First-principles data

the reaction TaCl5* → TaCl4* + Cl* on Si-terminated TaSi2(10-12) precovered with 11.8 Si per nm² (1.53 nm² cell) was studied in r2SCAN+rVV10//rev-vdW-DF2 (remark: the same calculation in rev-vdW-DF2 missed its lab check on clean surfaces' barriers; a ligand has nearly left the adsorbed molecule), where its E_a from the adsorbed reactant equals 0.02 eV.